[r²SCAN] MgPt5Al2 (I4/mmm): electronic density of states near the Fermi level (within about 0.2 eV) = 0.295 states/eV per atom
[HSE] NiCu (Pm-3m): electronic density of states near the Fermi level (within about 0.2 eV) = 0.506 states/eV per atom, spin polarization near the Fermi level = -53.31 %, highest spin magnetic moment among all atomic sites = 0.748 μ_B
[PBEsol+SOC] FeB-type manganese monoboride (No. 62), +1.5% biaxial strain parallel to (010): electronic density of states near the Fermi level (within about 0.2 eV) = 0.546 states/eV per atom, highest spin magnetic moment among all atomic sites = 1.978 μ_B, max. abs. orbital moment on a single atom = 0.017 μ_B
[r²SCAN] Fe3Co3Pt2 (Fmmm), -1.5% biaxial strain in the (010) plane (remark: doubtful: it relaxed to a cell whose proportions differ from the given one's by over 8%): electronic density of states near the Fermi level (within about 0.2 eV) = 0.617 states/eV per atom, spin polarization near the Fermi level = -60.84 %, highest spin magnetic moment among all atomic sites = 3.209 μ_B, energy relative to the unstrained structure = 4.992 meV/atom, direction-averaged in-plane stress σ_ip (positive for tension) = -4.455 GPa
[HSE] Pt5Sn2 (No. 123), [110] axis strained uniaxially by -1%: electronic density of states near the Fermi level (within about 0.2 eV) = 0.163 states/eV per atom
[GGA-PBEsol] NbRuCu (I4mm): electronic density of states near the Fermi level (within about 0.2 eV) = 0.727 states/eV per atom, mean Fermi speed = 2.080 10⁵ m/s, arithmetic mean of the Voigt and Reuss shear moduli = 59.58 GPa, aggregate Young's modulus Y (VRH) = 163.9 GPa, second-order elastic constant C11 = 259.6 GPa, second-order elastic constant C12 = 238.2 GPa
[MS2] Ga2LaSi2 (No. 164): electronic density of states near the Fermi level (within about 0.2 eV) = 0.387 states/eV per atom
[LDA] fcc aluminum: electronic density of states near the Fermi level (within about 0.2 eV) = 0.385 states/eV per atom, mean Fermi speed = 14.97 10⁵ m/s